tetragonal MgZrGa2 (space group P4/mmm, No. 123), (100) surface plane by DFT-r2SCAN -> surface energy 1.24 J m-2